initially bare Rh(111), after adsorbing 24.1 H per nm², 0.75 nm² cell
functional: r2SCAN+rVV10
remark: a rebuilt layer, which a real surface needn't reach; r2SCAN+rVV10's magnetism here may be an artefact; this method missed its lab check on level shifts
work function: 5.03 eV
Φ(modified) − Φ(unmodified): -0.21 eV

oxygen interstitial near the heterointerface of an amorphous HfO2 film on amorphous InGaZnO4, 0.8 Å into the amorphous HfO2 from interface 2, bonded to 1 Hf + 1 In + 1 O at charge 0, bonded to 3 Hf + 1 In at charge -2, Fermi level at the VBM of amorphous InGaZnO4, against O2 molecules
functional: hybrid DFT (HSE06)
remark: one site in one model; not converged with the cell's size; not checked against measurements
defect formation energy E_f for q = -2: 5.23 eV